We ran r2SCAN meta-GGA on Ac2O2S [P-3m1, #164] and found that its formation energy per atom is -3.41 eV/atom.